First-principles data

SiHCl3···HN(CH3)2 precursor complex on the gas-phase protolysis pathway to SiCl3N(CH3)2 + H2, total electron spin 0 / PBE0-D3(BJ)//ωB97X-D3(BJ) (remark: not checked against measurements) / enthalpy at 298 K with respect to the infinitely separated reactants -31.2 kJ mol⁻¹
reactant complex of the gas-phase ligand exchange Si(CH3)3(N(CH3)2) + AlH3 → SiH(CH3)2(N(CH3)2) + AlH2(CH3), total electron spin 0 / ωB97M-V//ωB97X-D3(BJ) (remark: not checked against measurements) / enthalpy at 298 K with respect to the infinitely separated reactants -126.2 kJ mol⁻¹
reaction intermediate of RhCl(CO)2 + SiH4 → RhH(SiH3)Cl(CO)2 (oxidative addition, gas phase), in the singlet state, with the new bonds and those yet to be cleaved / PBE0-D3(BJ)//ωB97X-D3(BJ) (remark: not checked against measurements) / enthalpy at 298 K with respect to the infinitely separated reactants -75.8 kJ mol⁻¹
product complex (PC) for the abstraction MoOF4(g) + SiH3(g) → MoOF3(g) + SiH3F(g), multiplicity: doublet / r2SCAN-D4//ωB97X-D3(BJ) (remark: not checked against measurements) / enthalpy at 298 K with respect to the infinitely separated reactants -199.4 kJ mol⁻¹
complex formed between WCl5 and Si(NH2)4 in the gas phase before they react to yield W(NH2)Cl4 and SiCl(NH2)3, doublet; second reactant: a molecular model of an amino group; surface modeled: silicon nitride / PBE0-D3(BJ)//ωB97X-D3(BJ) (remark: not checked against measurements; strong spin-orbit coupling is left out) / enthalpy at 298 K with respect to the infinitely separated reactants -126.4 kJ mol⁻¹
entrance complex for the Ta(CH3)3Cl + HCl abstraction channel of the gas-phase H + Ta(CH3)3Cl2 reaction, multiplicity: doublet / ωB97M-V//ωB97X-D3(BJ) (remark: not checked against measurements; strong spin-orbit coupling is left out) / enthalpy at 298 K with respect to the infinitely separated reactants 3.5 kJ mol⁻¹
post-reactive complex for MoF6 + Al(C2H5)3 → Mo(C2H5)F5 + Al(C2H5)2F (ligand exchange, gas phase), total electron spin 0 / PW6B95-D3(BJ)//ωB97X-D3(BJ) (remark: not checked against measurements) / enthalpy at 298 K with respect to the infinitely separated reactants -209.8 kJ mol⁻¹
gas-phase complex formed between WO2Cl2 and H2O prior to the addition step that gives WO(OH)2Cl2, total electron spin 0 / r2SCAN-D4//ωB97X-D3(BJ) (remark: not checked against measurements) / enthalpy at 298 K with respect to the infinitely separated reactants -40.1 kJ mol⁻¹
the reactant complex of the gas-phase reaction HfI4 + cyclo[NHSiH2NHSiH2] → Hf(cyclo[NSiH2NHSiH2])I3 + HI, singlet; second reactant: a molecular model of a silazane ring of two Si; surface modeled: silicon nitride / r2SCAN-D4//ωB97X-D3(BJ) (remark: not checked against measurements; a structure keeps a stray imaginary mode) / enthalpy at 298 K with respect to the infinitely separated reactants -72.4 kJ mol⁻¹
intermediate in the insertion channel leading to CH3SiH(CH3)SiH3 in the gas-phase SiH2(CH3)2 + SiH2 reaction, in the singlet state, with the new bonds and those yet to be cleaved / ωB97M-V//ωB97X-D3(BJ) (remark: not checked against measurements) / enthalpy at 298 K with respect to the infinitely separated reactants -68.0 kJ mol⁻¹
the reactant complex of the gas-phase abstraction MoCl5 + SiCl3 → MoCl4 + SiCl4, triplet / PW6B95-D3(BJ)//ωB97X-D3(BJ) (remark: not checked against measurements) / enthalpy at 298 K with respect to the infinitely separated reactants -18.8 kJ mol⁻¹
intermediate in the gas-phase ligand-exchange reaction TiCl4 + AlI3 → TiCl3I + AlClI2, in the singlet state, with the new bonds and those yet to be cleaved / r2SCAN-D4//ωB97X-D3(BJ) (remark: not checked against measurements) / enthalpy at 298 K with respect to the infinitely separated reactants -37.0 kJ mol⁻¹
reactant complex of the gas-phase abstraction Pt(CH3)3Cp + H → Pt(CH2)(CH3)2Cp + H2, multiplicity: doublet / ωB97M-V//ωB97X-D3(BJ) (remark: not checked against measurements) / enthalpy at 298 K with respect to the infinitely separated reactants 0.5 kJ mol⁻¹
product complex of the gas-phase protolysis Ni(CH2CHCH2)Cp + HCl → NiCpCl + CH3CHCH2, total electron spin 0 / PBE0-D3(BJ)//ωB97X-D3(BJ) (remark: not checked against measurements) / enthalpy at 298 K with respect to the infinitely separated reactants -96.1 kJ mol⁻¹
entrance-channel complex for gas-phase formation of AlH(SiF2CH3)(CH3) from AlH(CH3)2 and SiF2 by insertion, total electron spin 0 / PW6B95-D3(BJ)//ωB97X-D3(BJ) (remark: not checked against measurements) / enthalpy at 298 K with respect to the infinitely separated reactants -102.5 kJ mol⁻¹
reactant complex of the gas-phase protolysis Ni(acac)2 + N2H4 → Ni(NH2NH)(acac) + Hacac, triplet; Hacac: acetylacetone (enol), acac: acetylacetonate / PW6B95-D3(BJ)//ωB97X-D3(BJ) (remark: not checked against measurements; a ground state's spin is unsure) / enthalpy at 298 K with respect to the infinitely separated reactants -78.6 kJ mol⁻¹
an intermediate of the gas-phase protolysis AlCl3 + N2H4 → Al(NH2NH)Cl2 + HCl, singlet, whose only reacting bonds are the old H-N and the new Al-N, off the path / PW6B95-D3(BJ)//ωB97X-D3(BJ) (remark: not checked against measurements) / enthalpy at 298 K with respect to the infinitely separated reactants 6.5 kJ mol⁻¹
post-reactive complex for Co(CH2CHCH2)(CO)3 + Zn(C2H5)2 → Co(C2H5)(CO)3 + Zn(CH2CHCH2)(C2H5) (ligand exchange, gas phase), total electron spin 0 / ωB97M-V//ωB97X-D3(BJ) (ωB97X-V for some structures) (remark: not checked against measurements) / enthalpy at 298 K with respect to the infinitely separated reactants 25.2 kJ mol⁻¹
the reactant complex of the gas-phase reaction Mo(CO)5 + Si(OH)(CH3)(OSiH3)2 → MoH(OSi(CH3)(OSiH3)2)(CO)5, singlet; second reactant: a molecular model of a silanol beside a methyl; surface modeled: a low-k organosilicate / PBE0-D3(BJ)//ωB97X-D3(BJ) (remark: not checked against measurements) / enthalpy at 298 K with respect to the infinitely separated reactants -91.2 kJ mol⁻¹
the reactant complex of the gas-phase reaction CH3CH2OH + Si(O)(OSiH3)3 → CH2CH2OH + Si(OH)(OSiH3)3, doublet; second reactant: a molecular model of a non-bridging oxygen, which is an Si-O radical; surface modeled: silica / r2SCAN-D4//ωB97X-D3(BJ) (remark: not checked against measurements) / enthalpy at 298 K with respect to the infinitely separated reactants -46.7 kJ mol⁻¹
reactant complex of the gas-phase reaction Ru(C2H5)Cp(CO)2 + Si(OH)(NH2)3 → Ru(OSi(NH2)3)(C2H5)(CO)2 + CpH, singlet; second reactant: a molecular model of a silanol on nitride; surface modeled: silicon nitride / ωB97M-V//ωB97X-D3(BJ) (remark: not checked against measurements) / enthalpy at 298 K with respect to the infinitely separated reactants -26.2 kJ mol⁻¹
pre-reaction complex of the gas-phase ligand exchange IrF6 + AlH(CH3)2 → IrHF5 + Al(CH3)2F, quartet spin state / PW6B95-D3(BJ)//ωB97X-D3(BJ) (remark: not checked against measurements; strong spin-orbit coupling is left out) / enthalpy at 298 K with respect to the infinitely separated reactants -240.6 kJ mol⁻¹
reactant complex of the gas-phase reaction CH3C(O)OH + Si(NH2)4 → NH3 + Si(NH2)3(OC(O)(CH3)), singlet; second reactant: a molecular model of an amino group; surface modeled: silicon nitride / PW6B95-D3(BJ)//ωB97X-D3(BJ) (remark: not checked against measurements) / enthalpy at 298 K with respect to the infinitely separated reactants -42.9 kJ mol⁻¹
the reactant complex of the gas-phase protolysis MoCl4 + (CH3)2NNH2 → Mo(CH3N(CH3)NH)Cl3 + HCl, triplet / PBE0-D3(BJ)//ωB97X-D3(BJ) (remark: not checked against measurements) / enthalpy at 298 K with respect to the infinitely separated reactants -111.3 kJ mol⁻¹
intermediate in the insertion channel leading to Al(SiH2F)F2 in the gas-phase AlF3 + SiH2 reaction, in the singlet state, with the new bonds and those yet to be cleaved / PBE0-D3(BJ)//ωB97X-D3(BJ) (remark: not checked against measurements) / enthalpy at 298 K with respect to the infinitely separated reactants -148.8 kJ mol⁻¹
intermediate of the gas-phase silylation Rh(cod)Cp + SiH4 → Rh(SiH3)(cod) + CpH, singlet, whose only reacting bonds are the old Rh-C and the new Rh-Si; cod: 1,5-cyclooctadiene / PBE0-D3(BJ)//ωB97X-D3(BJ) (remark: not checked against measurements) / enthalpy at 298 K with respect to the infinitely separated reactants 71.4 kJ mol⁻¹
intermediate in the gas-phase ligand-exchange reaction Ta(CH3)3Cl2 + BH3 → TaH(CH3)2Cl2 + BH2CH3, in the singlet state, with the new bonds and those yet to be cleaved / PW6B95-D3(BJ)//ωB97X-D3(BJ) (remark: not checked against measurements) / enthalpy at 298 K with respect to the infinitely separated reactants -86.2 kJ mol⁻¹
the reactant complex of the gas-phase ligand exchange CuCl + SiH3N(CH3)2 → Cu(N(CH3)2) + SiH3Cl, singlet / ωB97M-V//ωB97X-D3(BJ) (remark: not checked against measurements) / enthalpy at 298 K with respect to the infinitely separated reactants -150.6 kJ mol⁻¹
pre-reaction complex of the gas-phase ligand exchange NbF5 + AlH(CH3)2 → NbHF4 + Al(CH3)2F, total electron spin 0 / PBE0-D3(BJ)//ωB97X-D3(BJ) (remark: not checked against measurements) / enthalpy at 298 K with respect to the infinitely separated reactants -93.4 kJ mol⁻¹
intermediate in the gas-phase ligand-exchange reaction RhF6 + AlCl3 → RhClF5 + AlCl2F, quartet, whose only reacting bonds are the old Rh-F and the new Al-F / PBE0-D3(BJ)//ωB97X-D3(BJ) (remark: not checked against measurements) / enthalpy at 298 K with respect to the infinitely separated reactants -179.0 kJ mol⁻¹
intermediate of the gas-phase silylation Ir(acac)(CO)2 + SiHCl3 → Ir(SiCl3)(CO)2 + Hacac, singlet, whose only reacting bonds are the old Ir-O and the new Ir-Si; Hacac: acetylacetone (enol), acac: acetylacetonate / PBE0-D3(BJ)//ωB97X-D3(BJ) (remark: not checked against measurements) / enthalpy at 298 K with respect to the infinitely separated reactants -54.6 kJ mol⁻¹
the product complex of the gas-phase ligand exchange Ir(MeCp)(chd) + Al(CH3)3 → Ir(CH3)(chd) + Al(MeCp)(CH3)2, singlet; chd: 1,3-cyclohexadiene / ωB97M-V//ωB97X-D3(BJ) (remark: not checked against measurements) / enthalpy at 298 K with respect to the infinitely separated reactants 32.3 kJ mol⁻¹